Computed values

InGaZnO₄ (amorphous, low density, 4.75 g/cm³), In atom (neighbours O at 2.07, 2.08, 2.11, 2.12 and 2.22 Å; nearest metal Zn at 3.12 Å; 2.6 Å from the defect) at interstitial H (charge 0; as H on metal; nearest metals In at 2.3 Å, In at 2.5 Å, In at 2.6 Å, Ga at 2.7 Å and In at 2.8 Å); LAK on r2SCAN geometries (remark: a learned potential made the glass; the structure isn't a minimum in HSE06; this form is never the stable one in HSE06); net s spin on the atom (in its PAW sphere) -0.004 electrons; net p spin on the atom (in its PAW sphere) -0.005 electrons; net d spin on the atom (in its PAW sphere) 0.000 electrons
NH₂-terminated α-cristobalite SiO₂(101) (4.9 NH₂/nm²), band of the Si-N stretch of NH2 bonded to Si (mixed with the motion of the slab's own bonds; one mode per cell) at the reacting site before the step N-H* + SiMe3(NMe2) → N-SiMe3* + HNMe2, 1.6 nm² cell; PBEsol (remark: one of several forms of this termination); mean length of the stretching bonds 1.718 Å
CH₂CH(CH)O adsorbed on the Mo (321) facet; optB88-vdW//rev-vdW-DF2 (remark: the same calculation in rev-vdW-DF2 missed its lab check); formation energy (against CH4(g), H2O(g) and H2(g)) 1.43 eV
HfO2 (Pca21), La on Hf's site; DD-RSH-CAM (remark: this method missed its lab check on levels); zero phonon line (electron capture at charge 0) 5.63 eV; relaxation energy (electron capture at charge 0) 1.59 eV; mean phonon energy (electron capture at charge 0) 72 meV; lower bound on the Huang Rhys factor (electron capture at charge 0) 22.0; classical barrier to nonradiative capture (electron capture at charge 0) 2.56 eV; emission peak if radiative (electron capture at charge 0) 4.04 eV